Calculated properties

With r2SCAN ΔSCF on r2SCAN+rVV10 geometries, we obtain for an O atom (bonded to H and C, and to La of the surface; donating an H bond to O) of intact adsorbed acetylacetone (enol) on hydroxylated hexagonal La2O3(0001), with 10.0 OH per nm² (coverage 0.83 per nm²) (remark: its lab check passed, but had no case like this; one of several forms of this termination; the surface is metastable, as it has a lower form; the substrate's O line converged slowly; at best metastable, as a reacted form is lower; a bond of the surface opens) an O 1s CLS in the initial-state approximation, relative to the substrate peak of 1.99 eV.